With r2SCAN+rVV10, we obtain for Pb2BaCl6 (P-3m1, no. 164) a volumetric mass density of 4.79 g/cc, an E_hull (compound itself excluded from the hull) of 33 meV/atom and a cohesive energy (E_coh) of 3.76 eV atom⁻¹.